DFT results

Calculations on gold substituting for silver in Pt₂AgZn (P4/mmm) (1 out of 8) with DFT (PBEsol) yield a mean density of states in a window of roughly ±0.4 eV centred on EF of 0.378 states/eV per atom.

With vdW-DF-C09, we obtain for Ta3NbC3 (R3m) a mean density of states in a window of roughly ±0.4 eV centred on EF of 0.331 states/eV per atom.

Calculations on A15 Nb₃Ga with DFT (r2SCAN) yield a mean density of states in a window of roughly ±0.4 eV centred on EF of 1.188 states/eV per atom.

With rev-vdW-DF2, we obtain for a neutral tin-on-palladium antisite (next to 3 Ag, 3 Pd and 5 Sn) in Pd₂AgSn₂ (P3m1) (calculated in a cell of 30 atoms) a mean density of states in a window of roughly ±0.4 eV centred on EF of 0.326 states/eV per atom.